Calculated properties

formula, case, functional, remark, ¹⁷⁷Hf Fermi contact hyperfine interaction [MHz], ¹⁷⁷Hf anisotropic hyperfine parameter b (A∥ = a + 2b) [MHz]
monoclinic HfO2, "Mg_Hf-Ta_Hf complex, charge -2, spin 1/2, about C1 symmetry, nucleus: Hf with 7 O at 2.05 to 2.24 Å, 3.43 Å from the atom with the most spin", PBEsol on HSE06 geometries, hardly checked against measurements for such a metal; the isotropic part lacks core polarization, 25.3, -0.41